antifluorite Na2O (under uniaxial strain of +1.2% in the [111] direction) was studied in DFT (PBE), where its length of lattice vector a equals 5.604 angstrom, its crystallographic density D_x equals 2.339 g/cm3, its average nearest-neighbour interatomic distance equals 2.419 angstrom, its minimum first-shell distance around Na equals 2.419 angstrom, its distance from sodium to the furthest atom in its first coordination sphere equals 2.450 angstrom and its avg. transverse strain ε_T equals -0.324 %. In the lab, unstrained Na2O (Fm-3m) shows a density of 2.36 g/cm³. In the lab, unstrained Na2O (antifluorite, Fm-3m) shows a = 5.561 Å.
Within DFT-LDA, HfPtS4 (P2/m, #10) (+1.6% uniaxial deformation along [001], cell otherwise fixed) is found to have a calculated minimum vertical band gap of 0.820 eV.
Within HSE06 hybrid DFT, zinc-blende GaN is found to have a calculated electronic band gap of 2.8 eV. Experimentally, it has a band gap of 3.27 eV (zincblende, direct).
Within DFT (PBEsol), Ga4P3As (I-42m, #121) is found to have an aggregate shear-wave velocity V_S of 3.362 km/s and a θ_D from elastic constants of 404.4 K.
Mg3Zn2O5 (R-3m, #166) was studied in DFT (PBEsol), where its m_h* (harmonic average over directions) equals 1.098 m0.
Within DFT (PBEsol), PdPt5Ge3 (Amm2, #38) (under 8 GPa) is found to have a distance from germanium to the furthest atom in its first coordination sphere of 2.695 angstrom and a volume change of -3.466 %.
Within PET-OMAD-S (machine-learned potential), Pt3Zn3Sb2 (Pmm2, #25) is found to have a formation energy from the elements of -0.2 eV per atom.
Within PBE+D3(BJ), VPtSe4 (C2/m, #12) (+2.4% (100) biaxial strain) is found to have an electronic DOS in a window of about ±0.2 eV centered on the Fermi energy of 0.430 states/eV per atom, a near-E_F spin polarization of 63.31 %, a largest on-site spin moment of 1.363 Bohr magnetons, an E_strained − E_unstrained of 8.771 meV/atom and an average of the two in-plane principal stresses (tension taken as positive) of 2.867 GPa.
Within WC, NaAgCl2 (P4/mmm, #123) (remark: doubtful: it includes the strain energy of another functional's geometry) is found to have a formation energy from the elements of -1.1 eV per atom.
Fe2Ag4GaSi (R-3m, #166) was studied in DFT (PBE), where its electronic DOS in a window of about ±0.2 eV centered on the Fermi energy equals 0.981 states/eV per atom, its near-E_F spin polarization equals -71.13 % and its largest on-site spin moment equals 2.833 Bohr magnetons.
A nanosheet of NaGaTe2 was studied in DFT (PBEsol), where its calculated electronic band gap equals 0.0 eV.
MnFe3N (P4/mmm, #123) (strained +2.25% in shear between [001] and [110]) was studied in DFT (PBEsol), where its electronic DOS in a window of about ±0.2 eV centered on the Fermi energy equals 1.126 states/eV per atom, its near-E_F spin polarization equals -33.24 %, its largest on-site spin moment equals 2.947 Bohr magnetons, its E_strained − E_unstrained equals 0.904 meV/atom and its shear stress component equals 1.243 GPa.